DFT results

DFT-r2SCAN run on zinc-blende GaAs (F-43m), O on As's site next to interstitial H finished: binding energy (positive if they attract) (O_As(+1) + H_i(+1) → O_As–H_i(+2)) = 0.74 eV, binding energy (positive if they attract) (O_As(+1) + H_i(-1) → O_As–H_i(0)) = 1.94 eV